First-principles data

Within HSE06 ΔSCF on r2SCAN geometries, the O atom (of those within 4 Å) whose 1s level changes most at an O vacancy holding one H (charge +1) in a-InGaZnO4 cooled at a rate of 3 × 10¹² K/s (remark: not checked against measurements; a learned potential made the glass; some sites include a lasting rearrangement of the glass) is found to have a scatter (1σ) of the core-level O 1s binding-energy shift (over 24 sites) of 0.48 eV.